Computed values

1. adsorbed C6H6 on the (110) surface of molybdenum, slab area 1.12 × 10⁻¹⁴ cm² per cell: RPBE//rev-vdW-DF2 (remark: not checked against measurements) average binding energy per adsorbate at 0.9 per nm², with negative meaning bound -0.94 eV, average binding energy per adsorbate at 1.8 per nm², with negative meaning bound -0.84 eV, average binding energy per adsorbate at 2.7 per nm², with negative meaning bound -0.36 eV
2. adlayer of cod on Al/Ir-terminated IrAl(110), 1.79 nm² cell, cod: 1,5-cyclooctadiene: rev-vdW-DF2 (remark: not checked against measurements; a forced packing, past saturation) average binding energy per adsorbate at 3.9 per nm², with negative meaning bound -0.68 eV, average binding energy per adsorbate at 4.5 per nm², with negative meaning bound 0.37 eV
3. an adlayer of NH3 on Ir(111), 1.03 nm² cell: rev-vdW-DF2 (remark: at best metastable in rev-vdW-DF2) average binding energy per adsorbate at 6.8 per nm², with negative meaning bound -0.68 eV
4. adsorbed CH3 on the (10-11) surface of ruthenium, slab area 0.93 × 10⁻¹⁴ cm² per cell: optB88-vdW//rev-vdW-DF2 average binding energy per adsorbate at 1.1 per nm², with negative meaning bound -2.50 eV, average binding energy per adsorbate at 3.2 per nm², with negative meaning bound -2.47 eV, average binding energy per adsorbate at 5.4 per nm², with negative meaning bound -2.32 eV, average binding energy per adsorbate at 7.6 per nm², with negative meaning bound -2.18 eV, average binding energy per adsorbate at 8.6 per nm², with negative meaning bound -2.08 eV, average binding energy per adsorbate at 9.7 per nm², with negative meaning bound -2.03 eV
5. an adlayer of NH3 on Si-terminated CoSi2(111), 1.12 nm² cell: r2SCAN+rVV10//rev-vdW-DF2 (remark: not checked against measurements; at best metastable in rev-vdW-DF2) average binding energy per adsorbate at 5.4 per nm², with negative meaning bound -0.38 eV
6. 1,5-cyclooctadiene (cod) adlayer on Rh(211), 1.78 nm² cell, cod: 1,5-cyclooctadiene: r2SCAN+rVV10//rev-vdW-DF2 (remark: not checked against measurements; a forced packing, past saturation; the slab's lower magnetic state isn't used) average binding energy per adsorbate at 3.4 per nm², with negative meaning bound -1.81 eV
7. adlayer of tmeda on Ni/Si-terminated NiSi(010) (axes b < a < c), 1.73 nm² cell, tmeda: tetramethylethylenediamine: optB88-vdW//rev-vdW-DF2 (remark: not checked against measurements) average binding energy per adsorbate at 0.6 per nm², with negative meaning bound -1.94 eV, average binding energy per adsorbate at 1.2 per nm², with negative meaning bound -1.66 eV, average binding energy per adsorbate at 1.7 per nm², with negative meaning bound -1.49 eV, average binding energy per adsorbate at 2.3 per nm², with negative meaning bound -1.28 eV
8. NO-covered Mo/Si-terminated tetragonal MoSi2(110), slab area 1.25 × 10⁻¹⁴ cm² per cell: optB88-vdW//rev-vdW-DF2 (remark: not checked against measurements; at best metastable in rev-vdW-DF2; lies above a mixture of thinner and denser layers in rev-vdW-DF2) average binding energy per adsorbate at 11.2 per nm², with negative meaning bound -1.82 eV
9. adlayer of CH3 on the Si termination of NiSi2(111), slab area 1.15 × 10⁻¹⁴ cm² per cell: optB88-vdW//rev-vdW-DF2 (remark: not checked against measurements; may be far too high, as forms that rebuild the surface were set aside) average binding energy per adsorbate at 10.4 per nm², with negative meaning bound -1.96 eV
10. NH3 adlayer/C49-TiSi2(021) (Si-terminated, a < c < b), slab area 1.36 × 10⁻¹⁴ cm² per cell: rev-vdW-DF2 (remark: not checked against measurements; at best metastable in rev-vdW-DF2) average binding energy per adsorbate at 5.2 per nm², with negative meaning bound -0.39 eV
11. an adlayer of AlCl on Cu(111), 0.9 nm² cell: optB88-vdW//rev-vdW-DF2 (remark: not checked against measurements; at best metastable in rev-vdW-DF2) average binding energy per adsorbate at 8.9 per nm², with negative meaning bound -2.25 eV
12. adlayer of dmbd on Al-terminated RuAl(100), 1.07 nm² cell, dmbd: 2,3-dimethylbutadiene: RPBE//rev-vdW-DF2 (remark: not checked against measurements; a forced packing, past saturation) average binding energy per adsorbate at 3.7 per nm², with negative meaning bound 0.51 eV, average binding energy per adsorbate at 4.7 per nm², with negative meaning bound 1.25 eV
13. adsorbate layer of PF3 on Si-terminated RhSi(011) with the MnP structure (axes c > a > b), slab area 1.58 × 10⁻¹⁴ cm² per cell: RPBE//rev-vdW-DF2 (remark: not checked against measurements) average binding energy per adsorbate at 4.4 per nm², with negative meaning bound -0.35 eV, average binding energy per adsorbate at 5.1 per nm², with negative meaning bound -0.27 eV
14. adlayer of NH3 on the Al termination of Al3Ti(110), slab area 1.4 × 10⁻¹⁴ cm² per cell: optB88-vdW//rev-vdW-DF2 (remark: not checked against measurements) average binding energy per adsorbate at 0.7 per nm², with negative meaning bound -0.82 eV, average binding energy per adsorbate at 2.9 per nm², with negative meaning bound -0.68 eV, average binding energy per adsorbate at 4.3 per nm², with negative meaning bound -0.61 eV
15. adlayer of PF3 on the Si termination of Mo3Si(110), slab area 1.35 × 10⁻¹⁴ cm² per cell: rev-vdW-DF2 (remark: not checked against measurements) average binding energy per adsorbate at 0.7 per nm², with negative meaning bound -1.44 eV, average binding energy per adsorbate at 1.5 per nm², with negative meaning bound -1.44 eV, average binding energy per adsorbate at 2.2 per nm², with negative meaning bound -1.43 eV, average binding energy per adsorbate at 3.0 per nm², with negative meaning bound -1.40 eV, average binding energy per adsorbate at 3.7 per nm², with negative meaning bound -1.34 eV, average binding energy per adsorbate at 4.4 per nm², with negative meaning bound -1.29 eV
16. an adlayer of NO on Al-terminated θ-CuAl2(001), 1.46 nm² cell: r2SCAN+rVV10//rev-vdW-DF2 (remark: not checked against measurements; lies above a mixture of thinner and denser layers in rev-vdW-DF2) average binding energy per adsorbate at 2.7 per nm², with negative meaning bound -3.40 eV
17. NO* on Al-terminated γ-TiAl(110), slab area 1.37 × 10⁻¹⁴ cm² per cell: optB88-vdW//rev-vdW-DF2 (remark: not checked against measurements; at best metastable in rev-vdW-DF2) average binding energy per adsorbate at 4.4 per nm², with negative meaning bound -3.51 eV, average binding energy per adsorbate at 9.5 per nm², with negative meaning bound -3.08 eV
18. an adlayer of PF3 on Al/Co-terminated CoAl(110), 0.91 nm² cell: r2SCAN+rVV10//rev-vdW-DF2 (remark: not checked against measurements; the slab's lower magnetic state isn't used) average binding energy per adsorbate at 1.1 per nm², with negative meaning bound -2.37 eV, average binding energy per adsorbate at 2.2 per nm², with negative meaning bound -2.40 eV, average binding energy per adsorbate at 3.3 per nm², with negative meaning bound -2.39 eV, average binding energy per adsorbate at 4.4 per nm², with negative meaning bound -2.39 eV
19. an adlayer of CO on Co/Si-terminated CoSi(100), 1.17 nm² cell: optB88-vdW//rev-vdW-DF2 (remark: not checked against measurements; at best metastable in rev-vdW-DF2; a forced packing, past saturation) average binding energy per adsorbate at 14.5 per nm², with negative meaning bound -0.70 eV
20. layer of adsorbed C6H6 on β-Mo2N(001) with mixed Mo/N termination, slab area 1.08 × 10⁻¹⁴ cm² per cell: r2SCAN+rVV10//rev-vdW-DF2 (remark: not checked against measurements; a forced packing, past saturation) average binding energy per adsorbate at 4.6 per nm², with negative meaning bound 0.07 eV
21. C6H6 adsorbed on Si-terminated tetragonal WSi2(112), slab area 1.66 × 10⁻¹⁴ cm² per cell: rev-vdW-DF2 (remark: not checked against measurements) average binding energy per adsorbate at 0.6 per nm², with negative meaning bound -1.00 eV, average binding energy per adsorbate at 1.2 per nm², with negative meaning bound -0.98 eV, average binding energy per adsorbate at 1.8 per nm², with negative meaning bound -0.88 eV, average binding energy per adsorbate at 2.4 per nm², with negative meaning bound -0.81 eV
22. an adlayer of CH3 on Ru/Si-terminated CsCl-type RuSi(110), 0.97 nm² cell: optB88-vdW//rev-vdW-DF2 (remark: not checked against measurements) average binding energy per adsorbate at 10.3 per nm², with negative meaning bound -1.56 eV
23. an adlayer of CH3 on Si-terminated Mo5Si3(110), 1.01 nm² cell: RPBE//rev-vdW-DF2 (remark: not checked against measurements) average binding energy per adsorbate at 1.0 per nm², with negative meaning bound -1.79 eV, average binding energy per adsorbate at 3.0 per nm², with negative meaning bound -1.88 eV, average binding energy per adsorbate at 6.0 per nm², with negative meaning bound -1.82 eV, average binding energy per adsorbate at 7.0 per nm², with negative meaning bound -1.74 eV, average binding energy per adsorbate at 9.0 per nm², with negative meaning bound -1.55 eV, average binding energy per adsorbate at 9.9 per nm², with negative meaning bound -1.37 eV
24. adsorbed AlCl on the (110) surface of tungsten, slab area 1.14 × 10⁻¹⁴ cm² per cell: RPBE//rev-vdW-DF2 (remark: not checked against measurements; at best metastable in rev-vdW-DF2; a forced packing, past saturation) average binding energy per adsorbate at 14.1 per nm², with negative meaning bound -1.21 eV